| Crystal | Space group | Method | Result |
|---|---|---|---|
| Y₄Pt₃Si | Pmm2 | DFT (r2SCAN) | theoretical density 9.02 g/cm³; ΔE vs. competing phases 18 meV per atom; cohesive energy (E_coh) 6.00 eV atom⁻¹; N(EF) 0.62 per eV per atom |
| HfMoSi | P6̄2m | DFT (r2SCAN) | theoretical density 10.18 g/cm³; ΔE vs. competing phases 81 meV per atom; cohesive energy (E_coh) 6.21 eV atom⁻¹; N(EF) 0.79 per eV per atom |
| Zr₈C₃O₂ | C2/m | DFT (r2SCAN) | theoretical density 6.61 g/cm³; ΔE vs. competing phases 76 meV per atom; cohesive energy (E_coh) 7.06 eV atom⁻¹; N(EF) 0.50 per eV per atom |
| cubic Pb2ScTaO6 | Fm-3m | DFT (r2SCAN) | theoretical density 9.09 g/cm³; ΔE vs. competing phases 37 meV per atom; cohesive energy (E_coh) 6.04 eV atom⁻¹ |
| Ba8Ni7SnF32 | P1 | r2SCAN+U | theoretical density 5.15 g/cm³; ΔE vs. competing phases 24 meV per atom |
| Li4Cu3Ni3Te2O16 | Cm | DFT (r2SCAN) | theoretical density 5.41 g/cm³; ΔE vs. competing phases 13 meV per atom; cohesive energy (E_coh) 4.22 eV atom⁻¹; N(EF) 0.19 per eV per atom |
| Sc₃Hf₅N₈ | R3̄m | DFT (PBEsol) | theoretical density 10.49 g/cm³; ΔE vs. competing phases -3 meV per atom; N(EF) 0.24 per eV per atom |
| NaCl-type yttrium monotelluride | - | r2SCAN+rVV10 | theoretical density 6.20 g/cm³; cohesive energy (E_coh) 4.95 eV atom⁻¹; N(EF) 0.564 per eV per atom |
| Fe3Zn5 | Cmmm | DFT (r2SCAN) | theoretical density 8.01 g/cm³; ΔE vs. competing phases 18 meV per atom; cohesive energy (E_coh) 2.68 eV atom⁻¹; N(EF) 0.33 per eV per atom |
| ordered InAs₀.₅P₀.₅ | P4̄m2 | DFT (r2SCAN) | theoretical density 5.14 g/cm³; ΔE vs. competing phases 6 meV per atom; cohesive energy (E_coh) 3.14 eV atom⁻¹ |
| pyrite-type MgSe₂ | - | r2SCAN+rVV10 | theoretical density 4.53 g/cm³; ΔE vs. competing phases -22 meV per atom; cohesive energy (E_coh) 3.41 eV atom⁻¹ |
| TaMo₂O₆ | P4₂nm | r2SCAN+U+rVV10 | theoretical density 7.35 g/cm³; ΔE vs. competing phases 16 meV per atom |